Compound & Space group & Case & Functional & Result \\
\hline
Th$_{2}$PaO$_{6}$ & P$\bar{3}$m1, no. 164 & temperature: 2400 & PET-OMat & mean α$_{L}$ (300–2400 K) from uMLIP molecular dynamics 16.9 ×10⁻⁶ K⁻¹; largest minus smallest linear CTE along the crystallographic axes (300 to 2400 K, molecular dynamics with a foundation potential) 1.0 ×10⁻⁶ K⁻¹ \\
CeYSc2O6 & Pmn21 & temperature: 2400 & PET-OMat & mean α$_{L}$ (300–2400 K) from uMLIP molecular dynamics 15.1 ×10⁻⁶ K⁻¹ \\